First-principles data

amorphous Si3N4 film surface with NH2 and NH site densities of 4.3 and 4.3 nm⁻², respectively, reaction N-H* + RuCp2 → N-Ru(C5H5)* + CpH (RuCp2 = bis(cyclopentadienyl)ruthenium) at a full inhibitor layer of acetylacetone (enol) (bound by Hacac + NH2* → C5H7O2* + NH3; 3.4 per nm²), less one molecule per cell,, cell footprint 1.16 nm² by r2SCAN+rVV10 (remark: one patch of a glass that a learned potential made; the slab has a lower form) → QTAIM charge of the reacting N atom at the transition state -1.54 e, QTAIM charge of the reacting H atom at the transition state 0.07 e, QTAIM charge of the reacting Ru atom at the transition state 0.78 e, QTAIM charge of the reacting C atom at the transition state -0.14 e
dehydrated amorphous SiO2 with 1.4 free OH groups per nm² and strained, exposed Si atoms, reaction [C6H5N]H* + MoO2Cl2 → [C6H5N]MoO2Cl* + HCl at a full inhibitor layer of aniline (bound by aniline → C6H6N* + H*; 1.4 per nm²), cell footprint 1.45 nm² by r2SCAN+rVV10 (remark: one patch of a glass that a learned potential made; the slab has a lower form) → QTAIM charge of the reacting N atom at the transition state -1.62 e, QTAIM charge of the reacting H atom at the transition state 0.43 e, QTAIM charge of the reacting Mo atom at the transition state 2.50 e, QTAIM charge of the reacting Cl atom at the transition state -0.58 e
clean Mo(110), reaction [C6H5N]H* + Ru(EtCp)2 → [C6H5N]Ru(EtCp)* + EtCpH (Ru(EtCp)2 = bis(ethylcyclopentadienyl)ruthenium) at a full inhibitor layer of aniline (bound by aniline → C6H6N* + ½ H2; 2.6 per nm²), cell footprint 1.54 nm² by r2SCAN+rVV10 → QTAIM charge of the reacting N atom at the transition state -1.27 e, QTAIM charge of the reacting H atom at the transition state 0.22 e, QTAIM charge of the reacting Ru atom at the transition state 0.83 e, QTAIM charge of the reacting C atom at the transition state -0.09 e
amorphous Ta2O5 with 4.7 OH/nm², reaction [C6H5N]H* + HfCl4 → [C6H5N]HfCl3* + HCl at a full inhibitor layer of aniline (bound by aniline + OH* → C6H6N* + H2O; 3.9 per nm²), cell footprint 1.27 nm² by r2SCAN+rVV10 (remark: one patch of a glass that a learned potential made; the slab has a lower form) → QTAIM charge of the reacting N atom at the transition state -1.45 e, QTAIM charge of the reacting H atom at the transition state 0.39 e, QTAIM charge of the reacting Hf atom at the transition state 2.40 e, QTAIM charge of the reacting Cl atom at the transition state -0.38 e
clean AlN(10-10), reaction AlCl3(g) → AlCl2* + Cl* (dissociative adsorption; AlCl2 goes to the N atom and Cl to the Al atom) at two bonded surface atoms (bare Al and bare N), 1.23 nm² cell by r2SCAN+rVV10 → qB(reacting N, TS) -2.49 e, qB(reacting Cl, TS) -0.84 e
clean Ru(0001), reaction aniline → NHPh* + H* (by N-H scission), cell footprint 1.01 nm² by r2SCAN+rVV10 → QTAIM charge of the reacting N atom at the transition state -1.12 e, QTAIM charge of the reacting H atom at the transition state 0.10 e
bare TiN(100) slab, reaction [C4H4N]* + Ru(tmm)(CO)3 → [C4H4N]Ru(tmm)(CO)2* + CO (Ru(tmm)(CO)3 = tricarbonyl(trimethylenemethane)ruthenium) at a full inhibitor layer of pyrrole (bound by pyrrole → C4H4N* + ½ H2; 3.9 per nm²), less one molecule per cell,, cell footprint 1.78 nm² by r2SCAN+rVV10 (remark: an unconfirmed saddle) → QTAIM charge of the reacting N atom at the transition state -1.29 e, QTAIM charge of the reacting Ru atom at the transition state 0.82 e, QTAIM charge of the reacting C atom at the transition state 0.75 e
clean GaN (11-20) facet, reaction In(CH3)3(g) → In(CH3)2* + CH3* (dissociative adsorption; In(CH3)2 goes to the N atom and CH3 to the Ga atom) at two bonded surface atoms (bare Ga and bare N), cell cross-section 1.14 nm² parallel to the surface by r2SCAN+rVV10 → qB(reacting N, TS) -1.64 e, qB(reacting Ga, TS) 1.61 e, qB(reacting In, TS) 1.36 e, qB(reacting C, TS) -0.47 e
clean (110) surface of NiAl, etch step NF3(g) → F (on 1 Al) + 2 F (each on 2 Al) + N (on 2 Al and 2 Ni) (NF3 breaking its N-F bond), simulation cell with a 0.92 nm² cross-section parallel to the surface by r2SCAN+rVV10 → Bader atomic charge of the reacting nitrogen atom in the transition-state structure 0.62 e, Bader atomic charge of the reacting fluorine atom in the transition-state structure -0.38 e
clean Cu(111), reaction Hf(NO3)4 → HfN4O12* (with its ring open) at a full inhibitor layer of acetic acid (bound by AcOH → C2H3O2* + ½ H2; 6.7 per nm²), cell footprint 1.48 nm² by r2SCAN+rVV10 (remark: an unconfirmed saddle; the inhibitors move aside, over an unknown barrier) → QTAIM charge of the reacting N atom at the transition state 0.65 e, QTAIM charge of the reacting O atom at the transition state -0.78 e
bare WC(0001), ending in W, etch step NF3(g) → F (on 3 W) + NF2 (on 1 W) (NF3 breaking its N-F bond), simulation cell with a 0.88 nm² cross-section parallel to the surface by r2SCAN+rVV10 → Bader atomic charge of the reacting nitrogen atom in the transition-state structure 0.54 e, Bader atomic charge of the reacting fluorine atom in the transition-state structure -0.40 e
aminated monoclinic HfO2(001), with 3.8 bridging NH2 and 3.8 bridging OH per nm², etch step *Hf + *NH2 + HF(g) + H2O(g) → *Hf-F + H2O(g) + NH3(g) (HF turning NH2 into NH3, with H2O as the proton's relay), 1.06 nm² cell by r2SCAN+rVV10 (remark: the surface is metastable, as it has a lower form) → Bader atomic charge of the reacting nitrogen atom in the transition-state structure -1.37 e, Bader atomic charge of the reacting fluorine atom in the transition-state structure -0.78 e, Bader atomic charge of the reacting oxygen atom in the transition-state structure -1.19 e
bare Co(0001), reaction [C6H5N]H* + Ru(EtCp)2 → [C6H5N]Ru(EtCp)* + EtCpH (Ru(EtCp)2 = bis(ethylcyclopentadienyl)ruthenium) at a full inhibitor layer of aniline (bound by aniline → C6H6N* + ½ H2; 2.0 per nm²), less one molecule per cell,, 1.47 nm² cell by r2SCAN+rVV10 → QTAIM charge of the reacting N atom at the transition state -1.17 e, QTAIM charge of the reacting H atom at the transition state 0.30 e, QTAIM charge of the reacting Ru atom at the transition state 0.75 e, QTAIM charge of the reacting C atom at the transition state -0.17 e
amorphous TiO2 with 4.1 OH/nm², reaction [C4H12NSi]* + Ru(tmm)(CO)3 → [C4H12NSi]Ru(tmm)(CO)2* + CO (Ru(tmm)(CO)3 = tricarbonyl(trimethylenemethane)ruthenium) at a full inhibitor layer of bis(dimethylamino)dimethylsilane (bound by SiMe2(NMe2)2 + H* → SiC4H12N* + C2H7N; 2.0 per nm²), cell footprint 1.46 nm² by r2SCAN+rVV10 (remark: an unconfirmed saddle; one patch of a glass that a learned potential made) → QTAIM charge of the reacting N atom at the transition state -1.46 e, QTAIM charge of the reacting Ru atom at the transition state 0.87 e, QTAIM charge of the reacting C atom at the transition state 1.13 e
amorphous Si2N2O surface model with NH2, OH and NH groups at respective areal densities of 1.7, 3.4 and 3.4 nm⁻², reaction N-H* + PH2(tBu) → N-PH2* + isobutane (PH2(tBu) = (tert-butyl)phosphine), cell footprint 1.18 nm² by r2SCAN+rVV10 (remark: one patch of a glass that a learned potential made; the slab has a lower form) → QTAIM charge of the reacting N atom at the transition state -1.70 e, QTAIM charge of the reacting H atom at the transition state 0.47 e, QTAIM charge of the reacting P atom at the transition state 1.54 e, QTAIM charge of the reacting C atom at the transition state -0.20 e
Cu2O(100) model of the Cu native oxide, with 5.6 bridging OH sites per nm², reaction O-H* + Hf(NMe2)4 → O-Hf(NMe2)3* + HNMe2 (Hf(NMe2)4 = tetrakis(dimethylamido)hafnium) at a full inhibitor layer of acetylacetone (enol) (bound by Hacac + OH* → C5H7O2* + H2O; 2.8 per nm²), less one molecule per cell,, cell footprint 1.43 nm² by r2SCAN+rVV10 → QTAIM charge of the reacting N atom at the transition state -1.24 e